DFT-r2SCAN predicts that the 119Sn Mössbauer spectrum of Ba<sub>2</sub>Pd<sub>6</sub>AlSn (C2/m, #12) has an isomer shift against CaSnO3 or SnO2 (Sn) of 1.73 mm/s, a quadrupole splitting (Sn) of 1.60 mm/s, a field gradient Vzz (Sn) of -19.1 ×10²¹ V/m² and a field gradient's asymmetry (Sn) of 0.23.

DFT-r2SCAN gives the 119Sn Mössbauer spectrum of In<sub>6</sub>SnBi (P4/mmm, #123) an isomer shift against CaSnO3 or SnO2 (Sn) of 2.81 mm/s, a quadrupole splitting (Sn) of 0.25 mm/s, a field gradient Vzz (Sn) of -3.03 ×10²¹ V/m² and a field gradient's asymmetry (Sn) of 0.00.

r2SCAN+rVV10 gives the 119Sn Mössbauer spectrum of Cs2SnAs2S6 (P-3m1) an isomer shift against CaSnO3 or SnO2 (Sn) of 1.26 mm/s, a quadrupole splitting (Sn) of 0.13 mm/s, a field gradient Vzz (Sn) of -1.62 ×10²¹ V/m² and a field gradient's asymmetry (Sn) of 0.00.

DFT-r2SCAN gives the 119Sn Mössbauer spectrum of La<sub>2</sub>Rh<sub>3</sub>Sn (R-3m, #166) an isomer shift against CaSnO3 or SnO2 (Sn) of 1.46 mm/s, a quadrupole splitting (Sn) of 0.53 mm/s, a field gradient Vzz (Sn) of -6.43 ×10²¹ V/m² and a field gradient's asymmetry (Sn) of 0.00.